Calculated properties

crystal, case, method, net Bader charge on Zn in the ground state [e], Zn Bader charge variation ΔQ with respect to the perfect lattice [e]
zincite (zinc oxide), "Si-on-Zn substitution adjacent to a Cu-on-Zn substitution, charge +1, atom: Zn with 4 O at 1.98 to 2.00 Å and 1 Cu at 2.70 Å, 2.7 Å from the defect", r²SCAN, 1.26, -0.01